cubic CaCl2 (space group Fm-3m), (110) face, 9.4 Å thick by PBEsol => conduction band minimum below the vacuum level 1.74 eV